DFT results

* FePdSe4 in P21/c: DFT-PBEsol average of the 6 shortest interatomic distances from the Pd site 2.549 Å